crystal  case  theory  remark  ⁷³Ge hyperfine principal value A_1 (ordered by increasing magnitude) [MHz]  ⁷³Ge principal hyperfine coupling constant of intermediate magnitude [MHz]  principal component of A(⁷³Ge) with the largest absolute value [MHz]
α-quartz GeO2  Hf_Ge-V_Ge, charge -1, spin 1/2, about C1 symmetry, nucleus: Ge with 4 O at 1.73 to 1.85 Å, 2.73 Å from the atom with the most spin  HSE06  the isotropic part lacks core polarization  8.96  9.30  9.89